According to r2SCAN+U+rVV10, a (100) slab of Cu$_{3}$O$_{2}$(O$_{2}$) [C2/c] has an ionization energy of 8.5 eV.
At the r²SCAN level, the (110) surface of Zn2SiO4 [I-42d] shows an ionization energy of 7.9 eV.
According to r2SCAN+rVV10, a (001) slab of LiInHfZrS$_{6}$ [C2/c] has an ionization energy of 6.3 eV.
According to r2SCAN+U, the (010) surface of BeNiAl4O8 [Cmc21] has an ionization energy of 6.3 eV.
According to r²SCAN, the (0001) surface of 2H-NbS2 [P63/mmc] has an ionization energy of 6.3 eV.
According to r2SCAN+U+rVV10, a (20$\bar{1}$) slab of CuVMoO$_{6}$ (copper vanadium molybdenum oxide) [C2/m] has an ionization energy of 6.2 eV.
At the r2SCAN+rVV10 level, a (20$\bar{1}$) slab of GaAl$_{2}$Te$_{3}$ (gallium aluminum telluride) [C2/m] shows an ionization energy of 5.2 eV.
At the r2SCAN+rVV10 level, a (110) slab of HgCd$_{2}$Te$_{2}$Se [Cmc2$_{1}$] shows an ionization energy of 5.6 eV.
At the r2SCAN+rVV10 level, a (101) slab of NaGaO$_{2}$ (sodium gallium oxide) [Pnma] shows an ionization energy of 4.1 eV.
In experiments on AlSb (phase not stated), the ionisation energy is 5.22 eV (photothreshold). According to r²SCAN, the (100) surface of AlSb [P42/mnm] has an ionization energy of 5.2 eV.
According to r2SCAN+rVV10, a (0001) slab of CsTaWN$_{4}$ (cesium tantalum tungsten nitride) [R$\bar{3}$m] has an ionization energy of 3.6 eV.
According to r²SCAN, the (001) surface of CuSeO4 [P-1] has an ionization energy of 7.6 eV.
At the r2SCAN+rVV10 level, a (102) slab of InBAs$_{2}$ [I$\bar{4}$2d] shows an ionization energy of 5.1 eV.
At the r²SCAN level, a (001) slab of Ca$_{2}$HfO$_{4}$ (calcium hafnium oxide) [Pbca] shows an ionization energy of 4.8 eV.
According to r2SCAN+rVV10, a (100) slab of Zn$_{5}$In$_{4}$Ga$_{4}$S$_{17}$ (zinc indium gallium sulfide) [I$\bar{4}$] has an ionization energy of 6.6 eV.
According to r2SCAN+rVV10, a (101) slab of KCaAgSnO$_{4}$ [P2$_{1}$/c] has an ionization energy of 4.5 eV.
At the GGA-PBEsol level, a (010) slab of Ag$_{2}$Cd$_{2}$AlV$_{3}$O$_{12}$ [Cc] shows an ionization energy of 6.5 eV.
According to r²SCAN, a (100) slab of Rb$_{3}$PbLa$_{4}$Ta$_{5}$O$_{21}$ [P2$_{1}$/m] has an ionization energy of 4.4 eV.
According to r²SCAN, a (100) slab of NbMoO$_{4}$ (niobium molybdenum oxide) [P2$_{1}$] has an ionization energy of 4.5 eV.
According to r²SCAN, a (0001) slab of TiSi$_{2}$P$_{4}$ [R3m] has an ionization energy of 5.9 eV.
At the r2SCAN+U+rVV10 level, a (01$\bar{1}$) slab of Cu$_{3}$Ta$_{2}$O$_{8}$ (copper tantalum oxide) [P$\bar{1}$] shows an ionization energy of 6.5 eV.
According to r²SCAN, a (001) slab of CsGaSe$_{2}$-mC64 has an ionization energy of 4.8 eV.
At the r2SCAN+rVV10 level, the (001) surface of CsBeAlTe3 [C2/c] shows an ionization energy of 4.3 eV.
According to r²SCAN, the (101) surface of Y3SiN4F [I4/mcm] has an ionization energy of 4.7 eV.